Simulation summary

Hf substituting for Zr at the 180° domain wall on (010) in ferroelectric orthorhombic (Pca2_1) ZrO2, tetragonal mode in phase across the wall, in-register polar layers, 0 charge state, defect position (0, 0, 0) in nonpolar parent cell units, one defect every 54 Å² of wall, non-crossing wall motion (O within its cation tetrahedron) by HSE06 on r2SCAN+rVV10 geometries (remark: not checked against measurements) => barrier for the wall to step through the defect (easier direction) 0.036 eV, barrier for the wall to step through the defect (harder direction) 0.070 eV, highest overall climb for the wall to pass the defect (easier direction) 0.080 eV, highest overall climb for the wall to pass the defect (harder direction) 0.082 eV, barrier for the same area of wall without the defect 0.041 eV
La in place of Hf at the 180° domain wall on (010) in polar orthorhombic (Pca21) HfO2, with the tetragonal pattern reversed and the polar layers in register, which is locally Pbca, charge -1, defect at (0, 0, 0) of the non-polar parent's cell, one defect per 53 Å² of wall, wall moving with oxygen crossing the cation plane by r2SCAN+rVV10 (remark: not checked against measurements; uncorrected for its images' field, which can attract the wall) => barrier for the wall to step through the defect (easier direction) 0.805 eV, barrier for the wall to step through the defect (harder direction) 0.903 eV, highest overall climb for the wall to pass the defect (easier direction) 0.955 eV, highest overall climb for the wall to pass the defect (harder direction) 1.037 eV